compound; symmetry; system; functional; remark; result
tetragonal HfTa4C5; I4/m; (001) face, slab thickness = 8.9 Å; r2SCAN+SOC; doubtful: it includes the strain energy of another functional's geometry; specific surface energy 1.65 J/m^2
orthorhombic Sb2SeTe2; Pnma; Bi_Se, 1 in every 8 substituted; DFT-PBEsol; -; calculated energy gap between occupied and unoccupied states 0.000 eV